DFT results

## Si, In–Sn complex (In_Si–Sn_Si), charge 0, spin 1/2, about C3v symmetry, nucleus: Si with 4 Si at 2.35 to 2.36 Å, 3.76 Å from the atom with the most spin, mean of 3 alike
r2SCAN on HSE06 geometries results
remark: the isotropic part lacks core polarization
Fermi-contact hyperfine coupling a for silicon-29: -13.4 MHz
A_dip(²⁹Si) (A∥ = A_iso + 2A_dip): -4.18 MHz